DFT results

Compound & Space group & Theory & Formation energy [eV per atom] \\
\hline
rhombohedral C2 Si1 Zr1 & R3m, no. 160 & DFT-PBE & 0.0 \\
InB3P4 & P-43m & DFT-PBEsol & 0.0 \\